Calculations on hexagonal BaRh2Zn3 (P6/mmm) with DFT-r2SCAN yield an interband ε2 (3 eV) of 12 and an interband ε2 (5 eV) of 5.8.
Calculations on SrNiGa (P4/nmm) with DFT-r2SCAN yield an interband ε2 (0.5 eV) of 41, an interband ε2 (0.75 eV) of 27, an interband ε2 (1 eV) of 38, an interband ε2 (1.25 eV) of 18, an interband ε2 (1.5 eV) of 14 and an interband ε2 (2 eV) of 10.